{"compound": "a-Al₂O₃", "system": "tantalum on the aluminum site, mean over sites", "method": "HSE06", "remark": "this method failed its lab check; a learned potential made the glass", "effective electron–electron correlation energy U (charge state +1) [eV]": 0.85, "effective electron–electron correlation energy U (charge state 0) [eV]": 0.75}